Simulation summary

formula, symmetry, case, method, result
TaNbSSe3, P3m1, "neutral Ta vacancy, 24-atom cell", r²SCAN+rVV10, density of states within about 0.4 eV of the Fermi level 0.549 states/eV per atom
PdCd₃, "Pm3̄m, no. 221", "iron-on-palladium substitution (Fe_Pd), 1 in 8", PBEsol, density of states within about 0.4 eV of the Fermi level 0.376 states/eV per atom; spin polarisation near the Fermi level -14.72 %; largest spin moment on one atom 2.581 μB
Co₂Pd₂Ag₅Sn₃, "P3m1, no. 156", -, LDA, density of states within about 0.4 eV of the Fermi level 0.607 states/eV per atom; spin polarisation near the Fermi level -42.82 %; largest spin moment on one atom 1.632 μB
CoNi₂S₄, "I4₁/amd, no. 141", -, LDA, density of states within about 0.4 eV of the Fermi level 0.515 states/eV per atom
Ge₂SiC, "P3m1, no. 156", "antimony-on-germanium substitution (Sb_Ge) (next to 1 C), 1 in 18", LAK, density of states within about 0.4 eV of the Fermi level 0.128 states/eV per atom
WP, P-6m2, "neutral P vacancy, 36-atom cell", PBEsol, density of states within about 0.4 eV of the Fermi level 0.462 states/eV per atom
TaTi₃Si₄, "Pmmm, no. 47", "zirconium-on-titanium substitution (Zr_Ti) (site 2 of 3), 16.7% Zr", PBE, density of states within about 0.4 eV of the Fermi level 0.579 states/eV per atom
HgReO₃, "Pm3̄m, no. 221", "gallium-on-rhenium substitution (Ga_Re), 1 in 8", r²SCAN+D3(BJ)+SOC, density of states within about 0.4 eV of the Fermi level 0.468 states/eV per atom